According to HSE06-D3(BJ)//r2SCAN+rVV10, the reaction SiHCl3(g) → SiCl3* + H* (dissociative adsorption) at the two atoms of one dimer (bare Si and bare Si) on otherwise H-covered Si(001)-2×1 (2.36 nm² cell) (remark: not checked against measurements) has an adsorption energy before reaction (negative if bound) of -0.52 eV and a reaction energy (from the separated reactants to the product) of -2.75 eV.
At the HSE06-D3(BJ)//r2SCAN+rVV10 level, the reaction O-Hf(NEt2)3* + NH3 → O-Hf(NH2)(NEt2)2* + HNEt2 (co-reactant's ligand exchange; following O-H* + Hf(NEt2)4 → O-Hf(NEt2)3* + HNEt2; the grafted Hf is bonded to one O and one OH of the surface) on OH-terminated α-cristobalite SiO2(101), 4.9 single SiOH/nm² (surface supercell of 1.63 nm²) (remark: not checked against measurements) shows an adsorption energy before reaction (negative if bound) of -0.66 eV, a reaction energy (from the separated reactants to the separated products) of 0.30 eV, a reaction energy (from the separated reactants to the separated products, at the best site found) of -0.06 eV, a reaction energy (from the separated reactants to the adsorbed products, before desorption) of -0.09 eV and a desorption energy of the gaseous product of 0.39 eV.
At the RPBE//r2SCAN+rVV10 level, the etch step (*Ge)2SiF2 + F2(g) → (*Ge)SiF3 + *GeF (F2 breaking the Si-Ge back bond; once the site has reacted with 1 F2) on Si0.5Ge0.5(100)-(2×1), with one F on each dimer atom (at a site where one Si atom starts bonded to F at 1.58, F at 1.59, Ge at 2.37, Ge at 2.37 Å, 1.22 nm² cell) (remark: not checked against measurements; one random arrangement of the alloy) shows an adsorption energy before reaction (negative if bound) of 0.17 eV, a reaction energy (from the separated reactants to the product) of -5.87 eV and a reaction energy (from the separated reactants to the product, at the best site found) of -6.13 eV.